Computed values

| compound | functional | remark | Au SIA migration energy along [1-10] [eV] | Au SIA migration energy along [33-2] [eV] |
|---|---|---|---|---|
| Au self-diffusion along the Σ11 (113)[1-10] symmetric tilt grain boundary in fcc Au | RPBE | the same calculation in r2SCAN missed its lab check; may depend on the cell's width | 0.25 | 0.25 |